Compound  Space group  Case  Method  Remark  Result
Zr3GeO  Cmcm  -  r²SCAN+rVV10  -  surface energy of the lowest termination of the easiest face 1.66 J/m²; work function of the lowest termination of the easiest face 3.75 eV
indium gallium tin oxide (InGaSnO5)  P2/m  (10-2)-oriented surface  r2SCAN meta-GGA  -  surface energy 0.99 J/m2
ordered Ga1.75Al0.25O3  P-1  -  HSE06 hybrid DFT  or more  least vertical distance from the electrons' band to the next, near its edge, in HSE06 3 eV
CrLiGeO4  P4322  -  r²SCAN+U+rVV10  -  energy of formation -2.25 eV/atom
palladium telluride (Pd7Te3)  C2/m  (11-2)-oriented surface  RPBE  -  adsorption energy of H by RPBE -0.14 eV; adsorption energy of CO by RPBE -1.157 eV; adsorption energy of H less that of CO by RPBE 1.02 eV
RhAsTe  P213  -  r2SCAN meta-GGA  -  electronic permittivity by r2SCAN 21.64
Y3InO6  R-3  interstitial S  the study of a defect (r²SCAN, against HSE06's band edges)  -  defect's formation energy in mid-gap, under the growth that favours it 3.01 eV; interstitial's formation energy in mid-gap, from its element 2.55 eV
V-Rh compound VRh  Cmmm  -  r2SCAN meta-GGA  -  energy of the cheapest swap of two unlike atoms 1.62 eV